Simulation summary

We ran DFT (r2SCAN) on tetragonal Fe3Co4Ga (P4/mmm) and found that its width of hyperbolic range is 0.00 eV and its mean interband ε2 from 800 to 2500 nm is 20.
We ran DFT (r2SCAN) on BaCo2S3 (Cmcm) and found that its mean Bader basin volume (Ba) is 27.7 Å³, its mean Bader basin volume (Co) is 11.8 Å³ and its mean Bader basin volume (S) is 27.1 Å³.